Q: What does r2SCAN+rVV10 give for the (001) surface of CdSnGeAsP (P1) (another cut)?
A: The γ_surf is 0.98 J/m2.

Task: estimate the r2SCAN result for tetragonal intermetallic HoCr₄Al₈(001) surface (No. 139).
Answer: γ_surf 1.74 J/m2

Task: estimate the r2SCAN result for monoclinic intermetallic LaAc₄Pt₄(201) surface (No. 12).
Answer: γ_surf 0.71 J/m2

Q: What does r2SCAN give for the (2-1-13) surface of Pd20Te7 (R-3)?
A: The γ_surf is 0.92 J/m2.

Task: estimate the r2SCAN+rVV10 result for the (100) surface of CsYI4 (C2/c).
Answer: γ_surf 0.07 J/m2

Q: What does r2SCAN give for the (11-3) surface of Ca2NdNbO6 (Pc)?
A: The γ_surf is 1.20 J/m2.

Q: What does r2SCAN give for orthorhombic intermetallic LaPd₂Cu(100) surface (No. 62)?
A: The γ_surf is 1.26 J/m2.

Q: What does r2SCAN give for the (101) surface of orthorhombic LiBiO₂ (lithium bismuth oxide) (No. 57)?
A: The γ_surf is 0.17 J/m2.